Calculated properties

Compound, Symmetry, Theory, Formation energy [eV/atom], expt.
BaCdSbF, P4/nmm, r2SCAN+rVV10, -2.05, -
rock-salt HfC, Fm-3m, r2SCAN, -1.09, formation enthalpy = -209.6 kJ/mol
cubic FeGa4, Im-3m, r2SCAN, -0.08, -
rock-salt ZrN, Fm-3m, r2SCAN, -1.94, formation enthalpy = -87 kcal/mol (298 K)
cubic Ca3AsCl3, Pm-3m, r2SCAN, -2.32, -
trigonal Mg2ZnO3, P-3m1, r2SCAN, -2.49, -
hexagonal Y4GeN3, P6_3/mmc, r2SCAN, -1.64, -
cubic Sc2O, Fd-3m, r2SCAN, -2.06, -
orthorhombic CdGaON, Pca2_1, r2SCAN, -0.93, -
Hf3Rh2In3, P-62m, r2SCAN, -0.64, -
trigonal WAlGe, P3_212, r2SCAN, -0.08, -
rhombohedral Sc2CuAl3, R-3m, r2SCAN, -0.52, -
cubic Co7NiSi16, Fm-3m, r2SCAN, -0.41, -
tetragonal TiNiCu, I4mm, r2SCAN, -0.31, -
orthorhombic CaBi2Ta2O9, Cmc2_1, r2SCAN, -2.61, -
tetragonal Mo2B, I4/mcm, r2SCAN, -0.33, formation enthalpy = -106.8 kJ/mol (tetragonal)
hexagonal AlHf4N3, P6_3/mmc, r2SCAN, -1.54, -
monoclinic Sc3MgIn2, C2/m, r2SCAN, -0.42, -
tetragonal Ba4ZrTi3O12, I4mm, r2SCAN, -3.45, -
cubic Zr4BN3, Pm-3m, r2SCAN, -1.67, -
Zr3Pd4Bi4, P-43m, r2SCAN, -0.57, -
tetragonal Mg4Te3Se, P-4m2, r2SCAN+rVV10, -1.12, -
hexagonal TaGe2, P6_222, r2SCAN+rVV10, -0.24, -
hexagonal LiCu2Sn, P6_3/mmc, r2SCAN, -0.19, -
rhombohedral La2ZnNiO6, R-3, r2SCAN+U, -2.55, -
tetragonal Li2ScZn4, I4/mmm, r2SCAN, -0.26, -
hexagonal NaBeSb, P6_3/mmc, r2SCAN, -0.30, -
trigonal Ni3FeSe4, P-3m1, r2SCAN, -0.32, -
tetragonal Nb3Mo5, P4/mmm, r2SCAN, -0.13, -
hexagonal SrIn2P2, P6_3/mmc, r2SCAN+rVV10, -0.78, -
orthorhombic Sr3PdBi2, Pnma, r2SCAN, -1.01, -
ZrTiC, C2/m, r2SCAN, -0.70, -